Calculations on RbAcS2 in P6_3/mmc with DFT-HSE06 yield a conduction-band effective mass of 0.63 m₀.
Calculations on SrSbBiO6 in P312 with PBEsol+D4 yield a conduction-band effective mass of 0.43 m₀.
Calculations on CsRb2KS2 in P-4m2 with BLYP yield a conduction-band effective mass of 0.35 m₀.
Calculations on Cs4SnPbSb4 in I222 with rev-vdW-DF2 (remark: doubtful: the gap is so narrow that the bands may be inverted) yield a conduction-band effective mass of 2.01 m₀.